Calculated properties

| Crystal | Space group | Theory | Result |
|---|---|---|---|
| A15 Nb3Bi | - | r2SCAN | magnetic moment per atom 0.00 Bohr magnetons per atom |
| AgHgBr3 | #9 | r²SCAN+rVV10 | magnetic moment per atom 0.00 Bohr magnetons per atom |
| RbCaRu4SiAs3 | #139 | r2SCAN | ΔE_f -0.67 eV atom⁻¹ |
| Cs2Mn3Cl12 | P-4m2 | PBE | average volume per atom 32.1 Å^3/atom |